Simulation summary

Within MS-B86bl, the (110) face of cubic CoCs₃H₆ (Fm-3m) (12.4 Å film) is found to have an electron affinity χ of 0.9 eV.

Within HSE06 hybrid DFT, a neutral Pt vacancy (next to 2 Au, 8 Pt and 2 Sn) in Pt6AuSn (P4/mmm) (32-atom cell, from the pure elements) (remark: doubtful: it includes the strain energy of another functional's geometry) is found to have a formation energy E_f of 0.8 eV.

Within r2SCAN+SOC, the neutral point defect Ga_Zn in rhombohedral Al₆Ga₃Zn₂ (R-3m) (44-atom cell, from the pure elements) is found to have a formation energy E_f of 0.1 eV.

The (110) surface of Pt2Ni3 (I4/mmm) (7.6 Å film) was studied in r2SCAN+rVV10, where its E_vac − EF equals 5.2 eV.